{"compound": "Ba4 Gd1 O8 Sb1", "space_group": "Cmmm", "method": "DFT (r2SCAN)", "barium 5p occupation number per atom": 5.9, "occupied Ba 5p band center relative to the valence band maximum [eV]": -11.37, "gadolinium 5d occupation number per atom": 1.4, "occupied Gd 5d band center relative to the valence band maximum [eV]": -2.84, "gadolinium 4f occupation number per atom": 7.1, "occupied Gd 4f band center relative to the valence band maximum [eV]": -2.16}
{"compound": "Au1 Rb1 S3 Si1", "space_group": "C2/m", "method": "r²SCAN+rVV10", "hole effective mass along [010] [m_e]": 0.82, "hole effective mass at 13 degrees from the crystallographic a direction [m_e]": 1.0, "hole mass 13° off the ab-plane normal [m_e]": 1.3}
{"compound": "In2O3 (indium oxide)", "space_group": "Pnma", "method": "DFT (r2SCAN)", "crystal density [g/cc]": 7.78, "experimental value": "In2O3 (bixbyite, Ia-3): density 7.12 g/cm³ (theoretical density from X-ray cell)"}
{"compound": "Al7 Co2 Y3", "space_group": "R-3m", "method": "DFT (r2SCAN)", "N(EF) [per eV per atom]": 0.58}
{"compound": "Pt7 Ru1", "space_group": "Fm-3m", "method": "DFT (r2SCAN)", "CIELAB lightness L*": 91, "a*": 0.00, "CIELAB b*": 2, "chroma C*": 2}
{"compound": "In1 Pt2 Y1", "space_group": "Amm2", "method": "DFT (r2SCAN)", "indium 5p occupation number per atom": 2.1, "EF-referenced center of mass of the occupied In 5p partial DOS [eV]": -3.43}
{"compound": "Cu1 Eu2 Pt3 Si4", "space_group": "P-4m2", "system": "151Eu Mössbauer spectrum", "method": "DFT (r2SCAN)", "isomer shift at Eu nuclei (EuF3 standard) [mm/s]": -7.6, "e²qQ for Eu [mm/s]": 8.70, "zz component of the Eu electric-field-gradient tensor in its principal axis system [×10²¹ V/m²]": 6.92, "Eu-site field-gradient asymmetry parameter": 0.66}
{"compound": "Al1 Bi2 Ga1", "space_group": "I-42d", "method": "r²SCAN+rVV10", "bulk elastic modulus [GPa]": 45}
{"compound": "Cu1 Pd2 Ti1", "space_group": "P4/mmm", "method": "DFT (r2SCAN)", "dNN(Pd–Cu) [Å]": 2.65, "dNN(Ti–Pd) [Å]": 2.68}
{"compound": "Ba2 O10 Te3", "space_group": "C2/m", "method": "hybrid DFT (HSE06)", "calculated direct band gap [eV]": 1.41, "bandgap calculated with spin–orbit coupling (SOC) [eV]": 1.38, "calculated min. direct gap (incl. SOC) [eV]": 1.41}
{"compound": "Ni1 Pt3 Sc2 Si4", "space_group": "P-4m2", "method": "DFT (r2SCAN)", "crystal density [g/cc]": 9.00}
{"compound": "CuNiF4", "space_group": "P21/c", "method": "r²SCAN+U", "linear pressure coefficient of Eg [meV/GPa]": -12.4, "calculated dE_g/d ln V [eV]": 1.39, "calculated volume deformation potential of the minimum direct band gap [eV]": 1.45, "log-log slope of magnetic moment versus volume": 0.12, "bulk modulus B [GPa]": 113}
{"compound": "C9 Fe4 La7", "space_group": "C2/m", "method": "DFT (r2SCAN)", "bulk elastic modulus [GPa]": 93}
{"compound": "Li6 Ni2 O7", "space_group": "P-1", "method": "hybrid DFT (HSE06)", "calculated direct band gap [eV]": 2.09, "bandgap calculated with spin–orbit coupling (SOC) [eV]": 2.03}
{"compound": "PtPb3Bi", "space_group": "P42/mnm", "method": "r²SCAN+rVV10", "bulk elastic modulus [GPa]": 57}
{"compound": "Ag1 Br2 Cl1 Hg1", "space_group": "P2_1/m", "method": "DFT (r2SCAN)", "r2SCAN gap without SOC [eV]": 0.98}
{"compound": "Al2Se3 (aluminum selenide)", "space_group": "P2_1/c", "method": "hybrid DFT (HSE06)", "calculated bandgap [eV]": 3.5, "experimental value": "Al2Se3 (defect wurtzite, P63mc): band gap 3.1 eV (300 K)"}
{"compound": "Ag2 S6 Sc1 Ti2", "space_group": "P-31m", "method": "DFT (r2SCAN)", "dNN(Ti–S) [Å]": 2.48, "dNN(Sc–S) [Å]": 2.55, "dNN(Ag–S) [Å]": 2.73}
{"compound": "In2Te3", "space_group": "C2/m", "method": "r²SCAN+rVV10", "EF-referenced center of mass of the occupied Te 5p partial DOS [eV]": -2.04}
{"compound": "Al1 Hf5 Ru4", "space_group": "P4/mmm", "method": "DFT (r2SCAN)", "Hf 5d partial density of states at the Fermi level per eV per Hf atom": 0.45, "Ru 4d partial density of states at the Fermi level per eV per Ru atom": 0.52, "Al 3p partial density of states at the Fermi level per eV per Al atom": 0.085}
{"compound": "Lu1 O6 Ra2 Ta1", "space_group": "Fm-3m", "method": "DFT (r2SCAN)", "mean Ra Bader volume [Å^3]": 24.8, "mean Lu Bader volume [Å^3]": 11.6, "mean Ta Bader volume [Å^3]": 9.0, "mean O Bader volume [Å^3]": 13.6}
{"compound": "Ge1 Nb1 Ru2", "space_group": "I4/mmm", "method": "DFT (r2SCAN)", "CIELAB lightness L*": 80, "a*": -1, "CIELAB b*": -4, "chroma C*": 4}
{"compound": "Au2 In1 Mg1", "space_group": "Pm", "method": "DFT (r2SCAN)", "zz component of the Mg electric-field-gradient tensor in its principal axis system [×10²¹ V/m²]": 0.17, "Mg-site field-gradient asymmetry parameter": 0.80, "Mg NQCC (absolute value) [MHz]": 0.800, "highest Mg NQR frequency [MHz]": 0.219, "zz component of the In electric-field-gradient tensor in its principal axis system [×10²¹ V/m²]": 6.55, "In-site field-gradient asymmetry parameter": 0.03}
{"compound": "C16H14ClNO3S", "space_group": "P1", "method": "hybrid DFT (HSE06)", "calculated direct band gap [eV]": 3.40, "bandgap calculated with spin–orbit coupling (SOC) [eV]": 3.29}